DFT results

amorphous InGaZnO4 (cooled at 3 K/ps), O vacancy holding two H (charge +1; as H2; the missing O was bonded to 1 In, 1 Ga and 1 Zn; nearest metals In at 2.1 Å, Zn at 2.4 Å, Zn at 2.9 Å, Ga at 3.0 Å and Ga at 3.2 Å) | r²SCAN (remark: not checked against measurements; a learned potential made the glass; it may ionize in a larger cell; this form is never the stable one in HSE06) | rms width of the whole ESR spectrum from In, Ga and H hyperfine coupling 666.2 mT | standard deviation σ of the entire In, Ga and H hyperfine pattern in ESR after removing the nucleus with the largest contribution 10.4 mT | fractional spin participation ratio in a supercell of approximately 170 atoms 0.027